Computed values

According to GGA-PBEsol, InPS$_{2}$Se$_{2}$ (#1) has a formation energy per atom of -0.32 eV per atom. According to GGA-PBEsol, Li$_{2}$TlAsI$_{6}$ (#148) has a formation energy per atom of -0.86 eV per atom. According to RPA@r2SCAN, Mg2CdZn3O6 (P3m1) has a formation energy per atom of -2.03 eV per atom. At the GGA-PBEsol level, MgMnSe2 (Cm) (remark: not the ground state) shows a formation energy per atom of -0.70 eV per atom.